First-principles data

InN7Sc6 in Immm, no. 71; MACE-MPA-0 (machine-learned potential); lowest zone-center optical phonon frequency (negative if imaginary) 103.4 cm-1
CoPTa4 in I422, no. 97; r2SCAN; formation energy from the elements -0.6 eV per atom
AlAs3Ga3P in R3m, no. 160, (11-20) in-plane biaxial strain of +1.2%; r2SCAN; lowest zone-center optical phonon frequency (negative if imaginary) 54.10 cm-1
AuGa3Sr2 in P-6m2, no. 187; r2SCAN; density 6.308 g/cm^3; avg. NN distance rNN 2.833 Å; a 4.455 Å; lattice parameter c 8.904 Å; average distance from the Au site to its 3 nearest neighbors 2.572 Å